{"compound": "monoclinic barium metavanadate", "space_group": "C2/m", "method": "r2SCAN", "electronic permittivity": 4.92}